As measured, unstrained AlN (hexagonal, P63mc) has a band gap of 6.28 eV (0 K). According to GGA-PBE, rock-salt aluminium nitride ([111] axis strained uniaxially by +1%) has a calculated energy gap of 4.40 eV.
At the HSE06 hybrid DFT level, GeSi11 (#156) (in the PbSi11 lattice) shows a calculated energy gap of 1.16 eV.